1. Ca<sub>2</sub>Ir<sub>4</sub>ZnGe<sub>3</sub> (P-4m2, tetragonal): PET-OMAD-S (machine-learned potential) lowest optical phonon at the zone centre (negative if imaginary) 39.98 cm⁻¹
2. gold monosulfide (P2<sub>1</sub>/c, monoclinic): B3LYP calculated band gap 1.34 eV
3. PdAl<sub>8</sub> (I4/mmm, tetragonal): DFT-r2SCAN density 3.826 g/cm³, mean distance to the nearest neighbour 2.754 Å, lattice constant a 8.387 Å, lattice constant c 3.977 Å, mean distance from the Pd site to its 12 nearest neighbours 2.772 Å
4. Ba<sub>2</sub>Ru<sub>3</sub>O<sub>8</sub> (C2/m, monoclinic), -1.2% isotropic strain within the (001) plane: DFT-r2SCAN longest distance from O to its first shell of neighbours 2.109 Å, strain normal to the (001) plane 1.365 %
5. Lu<sub>3</sub>IrCo<sub>2</sub> (P-3m1, trigonal): GAM density of states within about 0.4 eV of the Fermi level 0.577 states/eV per atom, spin polarisation near the Fermi level -17.09 %, largest spin moment on one atom 0.876 μB
6. Li<sub>2</sub>OsRuF<sub>12</sub> (C2, monoclinic): SevenNet-0 (machine-learned potential) lowest optical phonon at the zone centre (negative if imaginary) 56.82 cm⁻¹
7. Cu<sub>2</sub>Au<sub>3</sub>Sn (Cmmm, orthorhombic): DFT (LDA) density of states within about 0.2 eV of the Fermi level 0.290 states/eV per atom
8. Mg<sub>6</sub>TiO<sub>8</sub> (Fm-3m, cubic): DFT-r2SCAN median energy of the optical transitions 10.01 eV
9. Cd<sub>2</sub>Zn<sub>3</sub>S<sub>3</sub>Se<sub>2</sub> (R3m, rhombohedral), uniaxially strained by +0.8% along [0001]: SevenNet-l3i5 (machine-learned potential) volume 24.0 Å³/atom
10. LaRu<sub>12</sub>B<sub>6</sub> (R-3m, rhombohedral): DFT-PBEsol (remark: without LO-TO splitting) highest zone-center phonon frequency 624 cm-1
11. NbRh<sub>2</sub>Cu<sub>3</sub>Al<sub>2</sub> (P3m1, trigonal): SevenNet-0 (machine-learned potential) volume 14.7 Å³/atom
12. BaAu<sub>2</sub>Ge (P6<sub>3</sub>/mmc, hexagonal): HISS volume 26.0 Å³/atom
13. Zn<sub>2</sub>CdSe<sub>3</sub> (Cmc2<sub>1</sub>, orthorhombic), lattice parameters set to Zn<sub>2</sub>CdS<sub>3</sub> values: DFT-PBEsol mean electron effective mass 0.11 m_e
14. Ru4NiAl3 (P4/mmm): MACE-MPA-0 (machine-learned potential) formation energy -0.42 eV/atom
15. Cu2Ag (I4/mmm): vdW-DF2 density of states within about 0.2 eV of the Fermi level 0.267 states/eV per atom, mean Fermi velocity 10.86 10⁵ m/s
16. Nb3Ni2 (P63/mmc), on the lattice of Nb3Pt2: DFT-PBEsol bulk modulus 84 GPa